First-principles data

Formula  Symmetry  Theory  Remark  Result
InNbZr₂  P4/mmm  hybrid DFT (HSE06)  doubtful: it includes the strain energy of another functional's geometry  formation energy from the elements -0.20 eV per atom
TaZr  P4/nmm  DFT-PBEsol  -  bulk modulus B 129 GPa
BaMn₂Sn₂  I4/mmm  DFT-PBEsol  -  D(E) averaged from about 0.2 eV below to about 0.2 eV above E_F 0.408 states/eV per atom; largest on-site spin moment 3.602 μB
La₃RhZn₂  P4/mmm  DFT (r2SCAN)  -  atomic volume 25.3 Å^3/atom